K-Hg compound K2Hg7 (P-3m1), at the r2SCAN equilibrium geometry / LAK + Boltzmann transport with a constant mean free path (remark: not checked against measurements) / orbital MR (B ⊥ I, Bλ = 100 T nm, three-axis average): 2.8 % / orbital MR (B ⊥ I, Bλ = 1000 T nm, three-axis average): 66 % / orbital Δρ/ρ (B ∥ I, three-axis average, Bℓ = 100 T nm): 1.2 % / orbital Δρ/ρ (B ∥ I, three-axis average, Bℓ = 1000 T nm): 21 %